Simulation summary

formula; case; functional; remark; energy of the transition state less that on the clean surface, both relative to the gas [eV]
dissociation of adsorbed Co(CH2CHCH2)(CO)3 into adsorbed Co(CH2CHCH)(CO)3 and adsorbed H on the Si-terminated (111) surface of CoSi2 precovered with 8.1 H per nm²; 1.49 nm² surface supercell; rev-vdW-DF2; "this method missed its lab check on clean surfaces' barriers; the layer has a lower arrangement that the search missed; the barrier may be far too high, as the path may not begin at the reactant's lowest pose; it binds differently on the clean surface"; 0.26
reaction Si2H6* → 2 SiH3* on Ni/Si-terminated NiSi(111) precovered with 1.9 dmap per nm²; 1.54 nm² cell, dmap: 1-dimethylamino-2-propoxide; rev-vdW-DF2; "this method missed its lab check on clean surfaces' barriers; the layer has a lower arrangement that the search missed; the clean surface's cell may differ in width"; -0.03
reaction Si2Cl6* → 2 SiCl3* on Si-terminated PtSi(011) (axes b < a < c) precovered with 17.7 Pt per nm²; 1.58 nm² surface supercell; rev-vdW-DF2; "this method missed its lab check on clean surfaces' barriers; a lower path, on which other bonds change too, may exist; only an estimate, as no saddle converged; it binds differently on the clean surface; the clean surface's value is doubtful"; -0.16
reaction Ru(EtCp)2* → Ru(cyclo[C(CH2CH3)CCHCHCH])(EtCp)* + H* on Ru(10-15) precovered with 5.9 CO per nm²; 1.69 nm² surface supercell; optB88-vdW//rev-vdW-DF2; "the same calculation in rev-vdW-DF2 missed its lab check on clean surfaces' barriers; the barrier may be too low, as DFT didn't follow the whole path"; -0.39
surface reaction HCOOH(ads) + Br(ads) → HCOO(ads) + HBr(ads) on Mo(321) bearing 6.3 preadsorbed Br per nm²; 1.11 nm² surface supercell; optB88-vdW//rev-vdW-DF2; "the same calculation in rev-vdW-DF2 missed its lab check on clean surfaces' barriers; the layer rearranges into a higher form than its reference, and a lower one may exist; it binds differently on the clean surface"; 1.63
surface reaction SiH3N(CH3)2(a) → N(CH3)2(a) + SiH3(a) on Si-terminated Mo3Si(110) with Br preadsorbed at 7.4 atoms nm⁻²; 1.35 nm² surface supercell; RPBE//rev-vdW-DF2; it binds differently on the clean surface; 4.42
the reaction Rh(MeCp)(chd)* → Rh(MeCp)* + chd* on Rh(111) precovered with 7.6 CO per nm²; 1.57 nm² cell, chd: 1,3-cyclohexadiene; optB88-vdW//rev-vdW-DF2; "the same calculation in rev-vdW-DF2 missed its lab check on clean surfaces' barriers; the barrier may be too high, as the path starts above the reactants' lowest state; the clean surface's value is doubtful"; -0.55
the reaction SiH2I2* → SiH2I* + I* on Si-terminated NiSi2(111) precovered with 5.2 CH2CHCH2 per nm²; 1.15 nm² cell; rev-vdW-DF2; "this method missed its lab check on clean surfaces' barriers; the layer has a lower arrangement that the search missed; the barrier may be too high, as the path starts above the reactants' lowest state; the surface itself rearranges; the layer rearranges into a higher form than its reference, and a lower one may exist; the search may have missed a lower arrangement of the layer; only an estimate, as no saddle converged; it binds differently on the clean surface"; 1.53